Simulation summary

RPBE gives O in fcc Ir (at the Σ7 (321)[-111] STGB) (with 1.21 solute atoms per square nanometre) (remark: the same calculation in r2SCAN missed its lab check) a segregation energy from its most stable site in bulk Ir (negative if bound) (most stable site) of -1.14 eV.